Q: What does optB88-vdW//rev-vdW-DF2 give for the reaction RuO3* → RuO2* + O* on Ru(10-15) (remark: the same calculation in rev-vdW-DF2 missed its lab check; the barrier may be too low, as DFT didn't follow the whole path)?
A: The activation barrier from the adsorbed reactant is 0.16 eV and the energy of the transition state relative to the gas-phase reactant is -6.15 eV.

Task: estimate the r2SCAN+rVV10//rev-vdW-DF2 result for the reaction SiCl* → Cl* + Si* on Cu(111) (remark: the same calculation in rev-vdW-DF2 missed its lab check).
Answer: activation barrier from the adsorbed reactant 0.64 eV

Task: estimate the optB88-vdW//rev-vdW-DF2 result for the reaction tmm* → CH2C(CH)CH2* + H* on Mo/N-terminated β-Mo2N(001) (tmm: trimethylenemethane) (remark: the same calculation in rev-vdW-DF2 missed its lab check; the program warned about an electronic state).
Answer: activation barrier from the adsorbed reactant 0.67 eV

Q: What does RPBE//rev-vdW-DF2 give for SiClOCH(CH₂N(CH₃)₂)(CH₃)* → SiOCH(CH₂N(CH₃)₂)(CH₃)* + Cl* on the Ni/Si-terminated NiSi(111) surface?
A: The activation barrier from the adsorbed reactant is 0.55 eV.

Q: What does rev-vdW-DF2 give for H elimination from adsorbed cyclo[CH₂CH₂CH₂CH₂CH₂CH₂] to adsorbed cyclo[CH₂CH₂CH₂CH₂CH₂CH] plus adsorbed H on the Al-terminated RuAl(100) surface (remark: this method missed its lab check)?
A: The activation barrier from the adsorbed reactant is 1.40 eV and the energy of the transition state relative to the gas-phase reactant is 0.97 eV.

Q: What does rev-vdW-DF2 give for the surface reaction CH₄_ads → CH₃_ads + H_ads on single-crystal W(110) (remark: this method missed its lab check)?
A: The activation barrier from the adsorbed reactant is 0.69 eV and the energy of the transition state relative to the gas-phase reactant is 0.58 eV.

Q: What does optB88-vdW//rev-vdW-DF2 give for dissociation of adsorbed AlClI₃ into adsorbed AlClI₂ and an adsorbed I atom on Al-terminated γ-TiAl(110) (remark: the same calculation in rev-vdW-DF2 missed its lab check; a bond is so stretched that an adsorbate may be little more than its pieces; only an estimate, as no saddle converged)?
A: The activation barrier from the adsorbed reactant is 0.02 eV.

Task: estimate the optB88-vdW//rev-vdW-DF2 result for the conversion of one adsorbed N₂H₄ to 2 adsorbed NH₂ species on the rhodium (111) surface precovered by NH at an areal density of 7.9 per nm² (periodic surface cell of 1.01 square nanometres) (remark: the same calculation in rev-vdW-DF2 missed its lab check on clean surfaces' barriers; the layer rearranges into a higher form than its reference, and a lower one may exist; the barrier may be too high, as the path starts above the reactants' lowest state).
Answer: activation barrier from the adsorbed reactant 0.81 eV and reverse activation barrier from the separately adsorbed products 1.04 eV

Task: estimate the optB88-vdW//rev-vdW-DF2 result for the reaction CH3N* → CH2N* + H* on Si/Ti-terminated C54-TiSi2(131) (axes a < b < c) (remark: the same calculation in rev-vdW-DF2 missed its lab check).
Answer: activation barrier from the adsorbed reactant 0.81 eV

Q: What does RPBE//rev-vdW-DF2 give for SiH₃CH₂CHCH₂_ad → SiH₂CH₂CHCH₂_ad + H_ad on RhSi(011) (MnP-type, Si-terminated, axes b < a < c) (remark: it probably has a faster way to split; the saddle is mainly another motion than the bond's breaking)?
A: The activation barrier from the adsorbed reactant is 0.35 eV and the energy of the transition state relative to the gas-phase reactant is 0.25 eV.

Task: estimate the optB88-vdW//rev-vdW-DF2 result for the reaction N2* → 2 N* on Si-terminated hexagonal MoSi2(10-11) (remark: the same calculation in rev-vdW-DF2 missed its lab check; the surface itself rearranges).
Answer: activation barrier from the adsorbed reactant 0.64 eV

Q: What does rev-vdW-DF2 give for the MoI(a) → Mo(a) + I(a) dissociation step on the Mo(110) facet (remark: this method missed its lab check)?
A: The activation barrier from the adsorbed reactant is 0.15 eV.